According to ωB97X-D3(BJ), the reaction of WO2(CH3O)Cl with CH3OH to form WO2(CH3O)2 and HCl in the gas phase has a ΔS‡ (298 K, 1 bar, singlet path, vs. separated reactants) of -174.6 J/(mol K) and a ZPVE term in the enthalpy barrier for the singlet channel with respect to infinitely separated reactants of -8.5 kJ/mol. At the ωB97X-D3(BJ) level, gas-phase ligand exchange between RuH3(O)F and SiH4 to form RuH4(O) and SiH3F (remark: a species has a lower, rearranged form) shows a ΔS‡ (298 K, 1 bar, singlet path, vs. separated reactants) of -145.7 J/(mol K) and a ZPVE term in the enthalpy barrier for the singlet channel with respect to infinitely separated reactants of 8.2 kJ/mol. At the ωB97X-D3(BJ) level, Ru(PF3)4 + CH4 → RuH(CH3)(PF3)4 (gas phase, oxidative addition) shows a ΔS‡ (298 K, 1 bar, singlet path, vs. separated reactants) of -145.5 J/(mol K) and a ZPVE term in the enthalpy barrier for the singlet channel with respect to infinitely separated reactants of -1.9 kJ/mol. According to ωB97X-D3(BJ), the vapor-phase exchange reaction [Ta(N(CH3)2)5] + Si2H6 → [TaH(N(CH3)2)4] + CH3N(CH3)SiH2SiH3 has a ΔS‡ (298 K, 1 bar, singlet path, vs. separated reactants) of -190.9 J/(mol K) and a ZPVE term in the enthalpy barrier for the singlet channel with respect to infinitely separated reactants of 13.8 kJ/mol.